Computed values

r²SCAN+rVV10 run on otherwise unpassivated Ge(001)-(2×1), reaction SiH2* → Si* + H2(g) (elimination from an adsorbed fragment; the group's H leaves with one of its own H atoms) bridging the two atoms of one dimer (Ge and Ge), A = 2.56 nm² per surface cell finished: zero-point correction to the reaction energy (to the separated products) = -0.15 eV
r²SCAN+rVV10 run on otherwise hydrogen-covered (0001) surface of InN in its (2 × 2) reconstruction with nitrogen adatoms, reaction NH2* + H* → NH3(g) (recombinative desorption) at an adatom and the nearest rest atom (N-H and In-NH2), A = 1.30 nm² per surface cell (remark: a structure isn't fully relaxed) finished: zero-point correction to the reaction energy (to the separated products) = -0.06 eV
r²SCAN+rVV10 run on clean Si(001)-2×1, reaction GeCl2(g) → GeCl2* (addition to dangling bonds; the Ge atom bridges the two sites) at neighbouring atoms of two dimers in one row (bare Ge and bare Ge), 2.36 nm² cell (remark: a state with two lone dangling bonds may have a lower, spin-polarized form) finished: zero-point correction to the reaction energy (from the separated reactants to the product) = 0.05 eV
r²SCAN+rVV10 run on Ir(111) with 8.8 O per nm² on its terrace, etch step *IrO + *O → IrO2(g) (the Ir is an adatom, and takes O from the terrace), 1.02 nm² cell (remark: the open-shell product is less sure) finished: zero-point correction to the reaction energy (to the separated products) = -0.06 eV